According to r²SCAN, CuAg2Ni3O6 [C2/m] (remark: doubtful: the cell and its end members may not have kept one structure) has an energy of mixing from CuNiO2 and AgNiO2 in the C2/m structure of 3.088 meV/atom.